First-principles data

[HISS] CdSnS₂ (P6₃mc, no. 186): calculated band-gap energy = 1.8 eV
[rVV10] Mo₂Se₃Te (Pm, no. 6) (remark: without LO-TO splitting): highest-frequency Γ mode without LO–TO splitting = 314 cm^-1
[DFT (PBEsol)] Hf₂GaC (R3m, no. 160), neutral vacancy on the Hf sublattice (V_Hf) (site 2 of 2), 28-atom host supercell: density of states N(E) averaged over approximately EF ± 0.4 eV = 0.450 states/eV per atom
[r2SCAN meta-GGA] Y₃Ir(010) surface (Pnma, no. 62), d_slab = 9.2 Å: WF = 2.9 eV
[r2SCANh] CdCN2 (R-3m): calculated largest energy gap near the Fermi level = 3.508 eV, calculated energy gap between occupied and unoccupied states = 3.508 eV
[Stillinger-Weber (force field)] CdZn₅Se₄TeS (P3, no. 143): Hill shear modulus = 32.75 GPa, Young's modulus (Voigt–Reuss–Hill average) = 85.26 GPa, highest Gamma-point phonon wavenumber of the calculated cell = 421.4 cm^-1, excess enthalpy over a mechanical mixture of P31m CdZn₅Se₄Te₂ and P31m CdZn₅Se₄S₂ = -0.354 meV atom⁻¹, Poisson's ratio (Voigt–Reuss–Hill average) = 0.302, longitudinal sound velocity vl (polycrystalline) = 4.675 km/s
[HSE06 hybrid DFT] SnO (P212121), (010) surface, 10.9 Å film: electron affinity = 3.4 eV [experimental value: SnO (P4/nmm): electron affinity 3.8 eV (printed film about 4 nm thick, UPS)]
[HSE06 hybrid DFT] KCdBiCl₆ (P312, no. 149), neutral vacancy on the Cl sublattice (V_Cl), 27-atom host supercell: average nearest-neighbor outward relaxation at the defect site = 0.113 Å, largest displacement magnitude among host-lattice atoms = 0.442 Å
[HSE06 hybrid DFT] wolframite-type FeMoO₄ (remark: doubtful): calculated band-gap energy = 0.4 eV
[r2SCAN meta-GGA] In₂Al₃PAs₄ (R3m, no. 160), neutral vacancy on the Al sublattice (V_Al) (next to 3 As and 1 P), 40-atom host supercell: average nearest-neighbor outward relaxation at the defect site = -0.019 Å, largest displacement magnitude among host-lattice atoms = 0.092 Å
[SOGGA] Rb₃KGa₄H₄ (Pm, no. 6): calculated band-gap energy = 0.0 eV
[DFT (PBEsol)] Nb₃C₂(0001) surface (R-3c, no. 167), d_slab = 10.0 Å: surface energy = 3.5 J/m²
[r2SCAN meta-GGA] MgTiN₂(10-10) surface (R-3m, no. 166), d_slab = 3.5 Å: calculated Eg^dir = 1.203 eV
[r2SCAN meta-GGA] Cu₂HgGeTe₄ (Fmm2, no. 42): cell volume per atom = 29 Å³ per atom
[r2SCAN meta-GGA] Fe₅Co₃B₄ (Cm, no. 8), Zn dopant on a Fe site (Zn_Fe) (site 4 of 5), 1 in every 15 substituted: ΔE_sub = 1.0 eV
[BLYP] Ni2CuSb (Fm-3m), (110) surface, 6.3 Å film: WF = 4.1 eV
[DFT-LDA] GaAl₂As₂Sb(010) surface (Imm2, no. 44), d_slab = 18.5 Å: calculated band-gap energy = 0.6 eV
[HISS] YSc₂N₃(100) surface (Pmmn, no. 59), d_slab = 4.9 Å: calculated band-gap energy = 0.5 eV
[rVV10] Pt₃TeS₅ (Cm, no. 8): min. optical phonon freq. at Γ (imag. as negative) = 55.94 cm^-1
[optB88-vdW] MnRhTe, (110)-oriented film, roughly 11 angstroms thick, using the ordered phase's crystallographic axes: magnetic moment = 1.3 μB/atom
[DFT-LDA] AgCu₂(11-20) surface (P-3m1, no. 164), d_slab = 5.4 Å (remark: doubtful: the k-mesh, or the interpolation on it, may be too coarse): density of states N(E) averaged over approximately EF ± 0.2 eV = 0.327 states/eV per atom
[HSE06 hybrid DFT] Pd₁₄AuBi (P4/mmm, no. 123), neutral Au-on-Pd antisite defect (Au_Pd) (site 4 of 5), 32-atom host supercell: density of states N(E) averaged over approximately EF ± 0.4 eV = 0.885 states/eV per atom
[HSE12] CoAl₂ (P4/mmm, no. 123), neutral interstitial Al (Alᵢ), 24-atom host supercell: density of states N(E) averaged over approximately EF ± 0.4 eV = 0.302 states/eV per atom
[DFT (PBEsol)] TbFe₂Si₂ (I4/mmm, no. 139), Al dopant on a Si site (Al_Si), 1 in every 10 substituted (remark: not the ground state): density of states N(E) averaged over approximately EF ± 0.4 eV = 1.840 states/eV per atom, spin polarization near EF = -60.57 %, net μ_spin per cell = 32.81 μB, maximum local spin moment = 5.965 μB
[HSE06 hybrid DFT] WPd₃(100) surface (I4/mmm, no. 139), d_slab = 3.8 Å (remark: doubtful): WF = 5.2 eV
[r2SCAN meta-GGA] CaMn₂NAs (Cmcm, no. 63), neutral Mn-on-As antisite defect (Mn_As), 30-site supercell, all Δμ = 0 relative to the elemental phases: ΔEf = 4.1 eV
[DFT (PBEsol)] TiNiCu₂, (010)-oriented film, thickness ≈ 8 Å, indices referred to the ordered cell, Co substituted for the outermost Cu: magnetic moment = 0.1 μB/atom
[MACE-MPA-0 (machine-learned potential)] FeCoNi₈ (P4/m, no. 83): cell volume per atom = 11 Å³ per atom
[vdW-DF3-opt2] Ca₄Ir (I4₁/amd, no. 141): density of states N(E) averaged over approximately EF ± 0.4 eV = 0.600 states/eV per atom
[HSE06 hybrid DFT] Ir₄Co₃Ru₂ (Imm2, no. 44): calculated band-gap energy = 0.0 eV
[r2SCAN meta-GGA] CuAl2O4 (I41/amd), P substituting for Al, 1 in 8 (remark: doubtful: it includes the strain energy of another functional's geometry): ΔE_sub = 2.4 eV
[PET-OMat-S (machine-learned potential)] Ca₂CdSbBi (Cmc2₁, no. 36): bulk modulus K = 33 GPa